{"formula": "amorphous-phase InGaZnO₄", "case": "H atom (neighbours Zn at 1.72 Å (which has 3 O), In at 1.91 Å (4 O); nearest O at 2.51 and 2.58 Å) at an O vacancy holding one H (charge -1; as H on metal; the missing O was bonded to 3 In and 1 Zn; nearest metals In at 2.1 Å, Zn at 2.3 Å, In at 2.5 Å, In at 2.8 Å and Ga at 3.0 Å)", "xc": "HSE06 on r²SCAN geometries", "remark": "such values missed their lab check, which had only other elements; a learned potential made the glass; it may ionize in a larger cell; metals trap two of the electrons, and in HSE06 such forms are almost never as stable as charge +1; includes a lasting rearrangement of the glass", "²H QCC (C_Q) [MHz]": 0.049, "EFG tensor asymmetry": 0.55}